| Crystal | Space group | System | Method | Remark | Result |
|---|---|---|---|---|---|
| Al4SiC4 | P63mc | - | HSE | - | electron complexity factor (HSE06) 3.3; HSE06 conduction-band effective mass in the light-mass direction 0.29 mₑ; HSE06 electron effective mass along the heaviest direction 0.49 mₑ; minimum vertical separation between the two lowest conduction bands near the CBM (HSE06) 0.09 eV; assured HSE06 conduction-band complexity factor 3.3; assured DOS mass m_d* for electrons from HSE06 0.75 mₑ |
| trigonal TiPmSbO6 | P312, #149 | - | r²SCAN | - | clamped-ion permittivity ε_∞ computed with the r2SCAN functional 4.27 |
| tetragonal Pd17In4Se4 (palladium indium selenide) | I4/m, #87 | (001) surface, slab: large | r²SCAN | - | r²SCAN adsorption energy of CO -1.54 eV |
| orthorhombic intermetallic Mo3Pd5 | Pmm2, #25 | (102) surface, slab: large | r²SCAN | - | adsorption energy E_ads of S at the r2SCAN level -2.903 eV |
| orthorhombic intermetallic CaCdGa | Pnma, #62 | - | r2SCAN+rVV10 | - | K_0 52 GPa |
| hexagonal Zr4GaC3 (zirconium gallium carbide) | P63/mmc, #194 | (10-12) surface | r²SCAN | - | workfunction 3.31 eV |
| orthorhombic Ca3In2O6 (calcium indium oxide) | Pmc21, #26 | Cu_In | r2SCAN, against HSE06's band edges | - | donor ionization energy 3.08 eV; acceptor transition level relative to the valence band maximum 1.85 eV; ionization energy of the deepest defect level, measured from the nearer band edge 1.85 eV |
| CsGaO2 | Fd-3m | neutral O vacancy | HSE | - | vacancy-induced Δμ_tot 0.00 μB |
| triclinic ordered Na0.5Li0.5AsS2 | P1, #1 | - | r²SCAN | - | formation enthalpy -0.71 eV/atom |
| monoclinic Zn17W18TcN36 (zinc tungsten technetium nitride) | Cm, #8 | - | HSE | - | calculated electronic band gap 0.96 eV |
| monoclinic In4Se3S2 | C2/m, #12 | - | r2SCANh | - | formation enthalpy -0.64 eV/atom |
| Sr3Bi5 | Fdd2 | - | r²SCAN | - | formation enthalpy -0.75 eV/atom |
| TaNb2B4 | Immm | (015) surface | r²SCAN | - | workfunction 4.50 eV |
| monoclinic Sc2Ti2O7 (scandium titanium oxide) | C2/m, #12 | - | HSE | - | calculated smallest valence-to-conduction band separation at the same k-point 5.59 eV |
| AlZr4Se8 | F-43m | neutral Se vacancy, Se-rich | r²SCAN | - | defect formation energy 3.52 eV |
| CTe7S16 | R-3m | - | HSE06+D3 | - | average volume per atom 21.8 A^3/atom |
| triclinic Hg3Cd8NbSe12 (mercury cadmium niobium selenide) | P1, #1 | - | r2SCAN+rVV10 | - | average volume per atom 28.8 A^3/atom |
| tetragonal AgCdAlTe3 (silver cadmium aluminum telluride) | P-4, #81 | - | r2SCAN+rVV10 | - | rigidity modulus 15 GPa; tensile modulus 42 GPa |
| hexagonal intermetallic HfMn6Sn6 | P6/mmm, #191 | (20-21) surface | RPBE | - | specific surface energy 1.02 J/m^2 |
| MgCd2S3 | Cmc21 | - | r²SCAN | - | clamped-ion permittivity ε_∞ computed with the r2SCAN functional 4.75 |
| Ti2CdN | P63/mmc | (10-12) surface | r²SCAN | - | workfunction 3.58 eV |
| orthorhombic LuYO3 (lutetium yttrium oxide) | Pnma, #62 | - | r2SCAN+rVV10 | - | average electron effective mass 0.52 mₑ |
| rhombohedral Ti2AsTe2 | R-3m, #166 | compare: mixture | PBEsol against the same mixture relaxed again | - | formation energy with respect to competing phases (PBEsol) -9 meV per atom |
| cubic zinc rhodate (ZnRh2O4) | Fd-3m, #227 | - | r2SCAN+rVV10 | - | rigidity modulus 61 GPa; tensile modulus 167 GPa |
| monoclinic ordered CdSnSb1.5P0.5 | C2, #5 | - | r2SCAN+rVV10 | - | crystallographic density D_x 5.60 g/cc; energy above the lowest-energy combination of other phases 17 meV per atom; atomisation energy per atom 2.75 eV/atom |
| K2TeO3 | P-3 | - | r2SCAN for the defects, against the other code's G0W0 band edges | - | depth of the n-type pinning level below the G₀W₀ quasiparticle CBM 1.26 eV |
| Hf5CoSb2 | I4/mcm | - | r²SCAN | - | average volume per atom 20.4 A^3/atom |
| rhombohedral ordered SrSe0.75S0.25 | R-3m, #166 | - | r2SCAN+rVV10 | - | net spin moment 0.00 Bohr magnetons per atom |
| Sr3CaTi4O12 | P4/mmm | - | r2SCAN, harmonic | - | lowest zone-center optical phonon frequency from r2SCAN (imaginary modes shown as negative) -117 cm⁻¹; ω_max(Γ) (r2SCAN, no LO-TO splitting) 830 cm⁻¹; softest cell-doubling zone-boundary phonon in r2SCAN (imaginary frequencies given as negative) -143 cm⁻¹; r2SCAN most negative phonon frequency (0 if no imaginary modes) -143 cm⁻¹; upper limit of the r2SCAN phonon spectrum 866 cm⁻¹ |
| monoclinic LaLu3S6 (lanthanum lutetium sulfide) | P21/m, #11 | - | HSE | - | average volume per atom 23.0 A^3/atom |
| rhombohedral NaSmSe2 (sodium samarium selenide) | R-3m, #166 | (10-14) surface | r2SCAN+rVV10 | about 1.7 eV less on a face of like energy; 4f levels left out | electron affinity E_ea calculated with a semilocal XC functional 3.17 eV; semi-local DFT ionization potential (IP) 5.27 eV |
| monoclinic SnGeS3 | P21/c, #14 | - | DD-RSH-CAM with spin-orbit coupling | - | calculated energy by which the lowest direct gap exceeds the band gap with the DD-RSH-CAM functional 0.13 eV |